{"compound": "TiN (100), bare", "system": "ethanethiol adsorbed, in-plane cell area 1.16 nm²", "method": "r²SCAN+rVV10", "shortest S–Ti distance between the molecule and the surface (S in the molecule, Ti in the surface) [Å]": 2.68, "net molecular charge in the adsorbed state (Bader partitioning) [e]": -0.02}